Compound, System, Method, Remark, Result
clean Si(001)-(2×1) with one C atom in the nearest equivalent top-layer site not bonded to the reaction site, "reaction SiH2Cl2(g) → SiHCl2* + H* (dissociative adsorption) at the two atoms of one dimer (bare Si and bare Si), 2.36 nm² supercell", transition-state theory on HSE06-D3(BJ)//r²SCAN+rVV10, r2SCAN+rVV10 missed its lab check on barriers, "log10[k(800 °C)/s⁻¹], starting from the adsorbed state 10.8; log10[k(1000 °C)/s⁻¹], starting from the adsorbed state 10.9"
otherwise H-covered Si(110), "reaction GeH3* + H* → GeH2* + H2(g) (elimination from an adsorbed fragment; the group's H leaves with the other site's H) at two bonded surface atoms (Si-GeH3 and Si-H), 1.25 nm² cell", transition-state theory on RPBE//r²SCAN+rVV10, "not checked against measurements; may be too high, as the path was followed without spin", log10 of the rate constant in s⁻¹ at 400 °C -3.1; log10 of the rate constant in s⁻¹ at 600 °C 0.6; log10 of the rate constant in s⁻¹ at 800 °C 3.0; log10 of the rate constant in s⁻¹ at 1000 °C 4.6
"ZrF₄ (β polymorph), (100) surface", "ligand transfer F* + AlCl(CH3)2 → CH3* + AlFCl(CH3), which hands CH3 to a top Zr atom (originally bonded to 6 F), 1.54 nm² supercell", transition-state theory on r²SCAN+rVV10, this method missed its lab check on barriers; a higher saddle may lie on the way; the barrier may be largely the molecule's release from another site; the products lie above the transition state, log10 of the kinetic constant in s⁻¹ for the adsorbed molecule passing over the barrier at 150 °C 1.8; log10 of the kinetic constant in s⁻¹ for the adsorbed molecule passing over the barrier at 250 °C 3.8; log10 of the kinetic constant in s⁻¹ for the adsorbed molecule passing over the barrier at 350 °C 5.1
"hydroxylated ZrO₂ (monoclinic) (001), 7.5 bridging OH/nm^2", "reaction O-H* + AlMe2(OiPr) → O-AlMe(OiPr)* + CH4 (first ligand exchange), 1.07 nm² supercell", transition-state theory on r²SCAN+rVV10, this method missed its lab check on barriers, "log10[k(100 °C)/s⁻¹], starting from the adsorbed state 4.1; log10[k(200 °C)/s⁻¹], starting from the adsorbed state 5.9; log10[k(300 °C)/s⁻¹], starting from the adsorbed state 7.1; log10[k(400 °C)/s⁻¹], starting from the adsorbed state 7.9"